DFT results

At the ωB97X-D3(BJ) level, gaseous PN (name: phosphorus mononitride) shows a P-N internuclear distance of 1.473 Å.
According to PBE0-D3(BJ), gaseous P(NHtBu)3 has a P-N bond distance, center to ligand of 1.715 Å, an IAO partial charge of the central P atom of 0.91 e and a Bader partial charge on the P centre of 2.09 e.
At the ωB97X-D3(BJ) level, gaseous PN⁺ (doublet, cation of: phosphorus mononitride) shows a P-N internuclear distance of 1.468 Å.
At the ωB97X-D3(BJ) level, gaseous P(NMe2)2 (name: bis(dimethylamido)phosphorus) shows a P–N distance (center to ligand) of 1.698 Å and a N-P-N bond angle of 100 degrees.